Calculated properties

Crystal & Symmetry & System & Method & Result \\
\hline
Pt$_{2}$NiSi & Fmmm & - & DFT-r2SCAN & formation energy -0.51 eV per atom \\
Ag$_{3}$PSe$_{4}$ & Pmn2$_{1}$ & (001) plane strained biaxially by +3% & DFT-PBEsol & volume 24.1 Å³ per atom \\